LuFe4B (space group P6/mmm, #191) by hybrid DFT (HSE06) => largest atomic spin magnetic moment 2.921 μB